DFT results

According to DFT-PBEsol, Ga2CuSiN4 [P-6m2, hexagonal] (+2.25% equibiaxial strain in (0001)) has a theoretical band gap of 0.0 eV.

According to DFT-r2SCAN, a 2D slab of MoWS3Se (+0.8% in-plane uniaxial strain perpendicular to the shortest lattice vector) has a transverse strain in the plane of -0.176 %.

At the GW (G0W0@LDA) level, fluorite-type strontium chloride (CaF2-type starting structure) shows a theoretical band gap of 7.7 eV. Experiment gives SrCl2 (Fm-3m) a band gap of 7.5 eV.

According to MEAM (force field), MnFe2Co9 [P4/mmm] has a bulk modulus of 204 GPa.

According to PET-OMat-S (machine-learned potential), MgHg2SeTe2 [Imm2, orthorhombic] has a shear modulus (Hill average) of 13.50 GPa and a Young's modulus (Hill average) of 36.01 GPa.

At the DFT-PBE level, SnTiSr2O6 [Fm-3m, cubic] ([110] axis strained uniaxially by -0.8%) shows a density of 5.607 g/cm³, a mean distance to the nearest neighbour of 2.140 Å, a shortest distance from O to its first shell of neighbours of 1.954 Å, a longest distance from O to its first shell of neighbours of 2.065 Å and a mean transverse strain of 0.209 %.

According to BLYP, Pb2HfTiO6 [Pmm2] has a theoretical smallest direct gap of 2.490 eV.

At the DFT-r2SCAN level, WMnSrBaO6 [F-43m, cubic] (pressure: 4 GPa) (remark: doubtful: the k-mesh, or the interpolation on it, may be too coarse) shows a net magnetic moment of 0.4 μB/atom.